First-principles data

Li₂AuSb [F4̄3m], r2SCAN-optimized geometry | PBEsol + Boltzmann transport with a constant mean free path (remark: not checked against measurements; the lattice has imaginary phonons at 295 K in one or more functionals) | Δρ⊥/ρ0 (orbital, averaged over three axes, Bλ = 100 T·nm): 4.3 % | Δρ⊥/ρ0 (orbital, averaged over three axes, Bλ = 1000 T·nm): 160 % | longitudinal orbital MR ratio [ρ(B) − ρ(0)]/ρ(0) at Bℓ = 100 T nm, three-axis mean: 4.4 % | longitudinal orbital MR ratio [ρ(B) − ρ(0)]/ρ(0) at Bℓ = 1000 T nm, three-axis mean: 110 %
Mg₂Rh₅GeB₂ [P4/mbm], r2SCAN-optimized geometry | r²SCAN + Boltzmann transport with a constant mean free path (remark: not checked against measurements) | Δρ⊥/ρ0 (orbital, averaged over three axes, Bλ = 100 T·nm): 4.8 % | Δρ⊥/ρ0 (orbital, averaged over three axes, Bλ = 1000 T·nm): 91 % | longitudinal orbital MR ratio [ρ(B) − ρ(0)]/ρ(0) at Bℓ = 100 T nm, three-axis mean: 2.3 % | longitudinal orbital MR ratio [ρ(B) − ρ(0)]/ρ(0) at Bℓ = 1000 T nm, three-axis mean: 40 %